MgVPO6 (space group Cm) | DFT (LDA) | mean distance from V to its 4 nearest neighbours 1.757 Å | mean distance from P to its 4 nearest neighbours 1.620 Å
Mn2NbVO7 (space group Cm) | DFT-PBEsol | mean distance from V to its 4 nearest neighbours 1.746 Å | mean distance from Nb to its 4 nearest neighbours 1.873 Å
MgV2O6 (space group C2/m) | DFT (LDA) | mean distance from V to its 4 nearest neighbours 1.749 Å
brannerite CdV2O6 | DFT-PBEsol | mean distance from V to its 4 nearest neighbours 1.770 Å